Computed values

When tetragonal BaPt2Al2 (space group I4/mmm, No. 139) is calculated with r²SCAN+D3(BJ)+SOC (remark: doubtful: it includes the strain energy of another functional's geometry), the enthalpy of formation is -0.94 eV/atom.
We ran GGA-PBEsol on cubic PuSb (space group Fm-3m, No. 225) and found that its D(E) averaged from about 0.2 eV below to about 0.2 eV above EF is 4.121 states/eV per atom, its average Fermi velocity is 0.679 10⁵ m/s, its spin polarization around the Fermi energy is 97.59 % and its maximum atom-resolved spin moment is 4.999 μB. Experimentally, it has an ordered moment of 0.63 μB (for Pu).
We ran r²SCAN on an O-for-N substitution (next to 3 In and 1 Sc) in trigonal Sc2In3AlN6 (space group P31m, No. 157) (5.56% O) (remark: doubtful) and found that its absorption index k at 589 nm is 0.064.
We ran vdW-DF-C09 on a neutral F vacancy (site 3 of 3) in a sheet of Sn2HfF8 (33-atom cell) (remark: doubtful) and found that its ionization potential (IP) is 4.10 eV.
When a Mn-for-Sc substitution (site 2 of 2) in rhombohedral Sc2PbHfO6 (space group R3, No. 146) (1 in 8) is calculated with r²SCAN (remark: doubtful), the theoretical largest energy gap near the Fermi level is 2.011 eV and the theoretical energy separation between the highest filled and lowest empty states is 0.000 eV.
When a neutral Cd antisite on the Zn site in monoclinic MgCdZnO3 (space group C2/m, No. 12) (36-atom cell, from the pure elements) is calculated with GGA-PBEsol, the defect formation enthalpy ΔHf is 0.99 eV.
When cubic PdPS (space group P213, No. 198) is calculated with r²SCAN, the D(E) averaged from about 0.4 eV below to about 0.4 eV above EF is 0.422 states/eV per atom.
When the (1 0 0) face of orthorhombic In3SbTe2 (space group Immm, No. 71) (8.6 Å film) is calculated with GGA-PBEsol, the work function φ is 4.47 eV.